Calculated properties

[PBEsol] ilmenite-type MgSnO3 (R-3): formation energy = -2.20 eV/atom
[PBEsol] ordered BaZr₀.₅Ti₀.₅O₃ (Fm3̄m), Sc replacing Zr, 1 out of 4 (remark: doubtful): net spin magnetisation per cell = 0.293 μ_B, maximum site-projected spin moment = 0.026 μ_B
[r2SCAN] (100)-oriented K2NiF4-type calcium orthosilicate surface, 8.9 Å slab: surface energy σ = 1.37 J/m2
[WC] (112̄0)-oriented scandium(II) oxide surface (R3̄m), 6.6 Å slab: workfunction = 2.07 eV
[PBEsol] (100)-oriented ordered Ga₀.₄Al₀.₆Sb surface (I4̄m2), 4.3 Å slab: CBM depth below vacuum = 4.00 eV
[r2SCAN] (110)-oriented CaHf₄Zn₅ surface (P4/mmm), 9.4 Å slab: density of electronic states g(E) within roughly 0.2 eV on either side of the Fermi level = 0.679 states/eV per atom
[HSE06] (001)-oriented CrPd₃Au surface (C2/c), 6.8 Å slab (remark: not the ground state): density of electronic states g(E) within roughly 0.2 eV on either side of the Fermi level = 0.293 states/eV per atom, spin polarization near E_F = 9.20 %, maximum site-projected spin moment = 3.743 μ_B
[PBEsol] Zr2Ta2Rh (I4/mmm), (110) surface, 9.4 Å film: workfunction = 4.23 eV
[r2SCAN+D3(BJ)] TiPtSe₃Te (P3m1): density of electronic states g(E) within roughly 0.4 eV on either side of the Fermi level = 0.416 states/eV per atom
[r2SCAN] (010)-oriented AgSnInSe₃ surface (Cmcm), 13.4 Å slab: calculated bandgap energy = 1.31 eV
[r2SCAN+SOC] (001)-oriented ScPdSi surface (Pnma), 3.7 Å slab: surface energy σ = 1.70 J/m2
[BLYP] sodium metathioborate (R3̄c), Sb replacing S (2-fold site), 1 out of 24: net spin magnetisation per cell = 0.999 μ_B, maximum site-projected spin moment = 0.277 μ_B